Calculated properties

We ran DFT (PBEsol) on a (001) film of ReTe2 (about 13 Å thick, with Se for the outermost Te) and found that its average nearest-neighbor distance is 2.561 Å, its separation of the outermost nuclei along the surface normal is 10.96 Å and its distance from a substituent to the closest unsubstituted atom of the slab is 2.449 Å. We ran r2SCAN meta-GGA on the (10-10) surface of Y2PdAs2 in P63mc (3.7 Å film) and found that its average nearest-neighbor distance is 2.642 Å, its z_max − z_min of the slab's atomic positions is 5.585 Å and its shortest nearest-neighbor distance is 2.387 Å. When a (1 0 0) slab of Zr3GaO in Cmcm, No. 63 (t_film = 6.9 Å) is calculated with r2SCAN meta-GGA, the average nearest-neighbor distance is 2.319 Å, the z_max − z_min of the slab's atomic positions is 5.463 Å and the shortest nearest-neighbor distance is 2.194 Å. When a (1 0 0) slab of Mn4FeNi5 in C2/m, No. 12 (t_film = 11.5 Å) is calculated with DFT (PBEsol), the average nearest-neighbor distance is 2.402 Å, the z_max − z_min of the slab's atomic positions is 10.42 Å and the shortest nearest-neighbor distance is 2.249 Å. We ran HSE06 hybrid DFT on a (1 0 0) slab of zinc diphosphide in Pna21, No. 33 (t_film = 4.6 Å) and found that its average nearest-neighbor distance is 2.224 Å, its z_max − z_min of the slab's atomic positions is 2.752 Å and its shortest nearest-neighbor distance is 2.170 Å. We ran r2SCAN meta-GGA on a (1 0 0) slab of Ca3Pd2Au7 in C2/m, No. 12 (t_film = 13.5 Å) and found that its average nearest-neighbor distance is 2.817 Å, its z_max − z_min of the slab's atomic positions is 11.91 Å and its shortest nearest-neighbor distance is 2.629 Å. We ran r2SCAN meta-GGA on a (11-20) slab of LaZnSi in P63/mmc, No. 194 (t_film = 8.3 Å) and found that its average nearest-neighbor distance is 2.643 Å, its z_max − z_min of the slab's atomic positions is 6.250 Å and its shortest nearest-neighbor distance is 2.373 Å. We ran HSE06 hybrid DFT on a (1 0 0) slab of ordered CdS0.4Te0.6 in Imm2, No. 44 (t_film = 8.8 Å) and found that its average nearest-neighbor distance is 2.617 Å, its z_max − z_min of the slab's atomic positions is 7.494 Å and its shortest nearest-neighbor distance is 2.482 Å. We ran DFT (PBEsol) on a (1 1 0) slab of TiRhCoSn in F-43m, No. 216 (t_film = 6.5 Å) (remark: not the ground state) and found that its average nearest-neighbor distance is 2.528 Å, its z_max − z_min of the slab's atomic positions is 4.863 Å and its shortest nearest-neighbor distance is 2.436 Å. When a (0 0 1) slab of Ba2PbF6 in Immm, No. 71 (t_film = 12.8 Å) is calculated with HSE06 hybrid DFT, the average nearest-neighbor distance is 2.571 Å, the z_max − z_min of the slab's atomic positions is 10.58 Å and the shortest nearest-neighbor distance is 2.513 Å. We ran r2SCAN meta-GGA on the (100) surface of α-V2O5 in Pmmn (5.3 Å film) and found that its average nearest-neighbor distance is 1.663 Å, its z_max − z_min of the slab's atomic positions is 5.391 Å and its shortest nearest-neighbor distance is 1.570 Å. We ran r2SCAN meta-GGA on a (0 0 1) slab of YZr4N4 in I4/m, No. 87 (t_film = 4.5 Å) and found that its average nearest-neighbor distance is 2.240 Å, its z_max − z_min of the slab's atomic positions is 2.577 Å and its shortest nearest-neighbor distance is 2.216 Å.